First-principles data

1. In2BiSb (I-42d): r2SCAN+rVV10 ⟨σ$_{abs}$⟩/V over the 400–700 nm band for a small sphere in H₂O 10.8 μm² per μm³
2. Sc$_{3}$Co$_{2}$Ge$_{3}$ (Cmcm), wavelength: 633, thickness: 10: DFT (PBEsol) ⟨σ$_{abs}$⟩/V over the 400–700 nm band for a small sphere in H₂O 14.8 μm² per μm³, ⟨σ$_{abs}$⟩/V over the 700–1350 nm band for a small sphere in H₂O 5.7 μm² per μm³, avg. imaginary dielectric constant from band-to-band transitions (800–2500 nm) 32.2